Q: What does LDA give for a 2D form of Sc4SSe3Te2?
A: The VBM depth below vacuum is 5.72 eV.

Task: estimate the PBE result for the (001) face of monoclinic zinc tungsten oxide (10.0 Å thick film).
Answer: VBM depth below vacuum 7.74 eV

Q: What does PBE+D3(BJ) give for a 2D form of Bi3Se4 (space group R-3m) (2L)?
A: The cleavage energy is 0.40 J m⁻².

Q: What does r2SCAN give for GeSiP2 (space group Cm) (remark: doubtful: it includes the strain energy of another functional's geometry)?
A: The ΔEf is 0.03 eV atom⁻¹.

Task: estimate the PBE result for a neutral Vac_Sn center (site 1 of 3) in HfSn3O8 (space group Pmmm) (24-atom supercell).
Answer: average outward relaxation of the first-neighbor shell around the defect 0.125 angstrom and displacement d_max of the most displaced host atom 0.132 angstrom

Task: estimate the LDA result for the (11-20) face of Ge2SiC (space group R3m) (8.8 Å thick film).
Answer: surface energy per unit area 0.97 J m⁻²

Q: What does PET-OMat-S (machine-learned potential) give for Ni2PAs (space group P-6m2)?
A: The lowest Γ-point phonon frequency excluding acoustic modes (imaginary reported as negative) is 122.1 1/cm.

Task: estimate the PBE+D3(BJ) result for a sheet of InSbTe3 (space group R3m) (1 layer).
Answer: mean nearest-neighbour distance 2.967 angstrom, z_max − z_min of the atomic positions 7.125 angstrom and a-axis lattice constant 4.236 angstrom

Task: estimate the PBE result for a neutral Vac_Sb center in aluminium antimonide (32-atom supercell) (remark: doubtful).
Answer: M_tot per cell 0.331 Bohr magnetons and largest atomic spin magnetic moment 0.014 Bohr magnetons

Q: What does HSE06@PBE give for the (11-20) face of MgCdSSe (space group P3m1) (4.2 Å thick film)?
A: The computed band-gap energy is 3.72 eV.

Q: What does r2SCAN give for a Cd_Pb center (next to 13 Li and 1 Pb) in Li7Pb2 (space group Cmmm) (substituted fraction x = 1/8)?
A: The a-axis lattice constant is 10.03 angstrom, the lattice constant b is 13.95 angstrom, the cell parameter along the c axis is 4.745 angstrom, the ⟨d⟩ from the doped site to its 14 NNs is 3.073 angstrom and the relative change in volume per atom is -0.336 %.

Q: What does Stillinger-Weber (force field) give for Cd5SSe2Te2 (space group R3m)?
A: The isotropic shear modulus μ (Hill approximation) is 25.89 GPa, the VRH-averaged elastic modulus E is 65.99 GPa, the C11 is 83.27 GPa, the C12 is 31.01 GPa, the C13 is 29.51 GPa and the C33 is 92.31 GPa.

Task: estimate the PBE+D3(BJ) result for V2W2S7Se (space group Pm) (remark: doubtful).
Answer: density of electronic states g(E) within roughly 0.4 eV on either side of the Fermi level 0.467 states/eV per atom

Task: estimate the PBE+D3(BJ) result for Sn4SeS7 (space group P3m1).
Answer: ΔEf -0.52 eV atom⁻¹

Q: What does r2SCAN give for the (100) face of Cu2Sb-type manganese aluminum germanide (space group P4/nmm) (9.6 Å thick film)?
A: The density of electronic states g(E) within roughly 0.2 eV on either side of the Fermi level is 0.391 states/eV per atom, the spin polarization near the Fermi level is -29.54 % and the largest atomic spin magnetic moment is 3.211 Bohr magnetons.

Task: estimate the PET-OMat-S (machine-learned potential) result for Mg6SbAs3 (space group R-3m).
Answer: elastic-constant Debye temperature TD 325.6 K